First-principles data

Compound, Symmetry, System, Theory, Remark, Result
Na₃Li₃Cl₄Br₂, "C2/m, No. 12", -, r2SCAN+D3(BJ), doubtful: it includes the strain energy of another functional's geometry, formation enthalpy -2.06 eV atom⁻¹
TaSe₂, "P6₃/mmc, No. 194", "sheet, 4 ML", PBE+D3(BJ), -, energy of cleavage 0.57 J/m2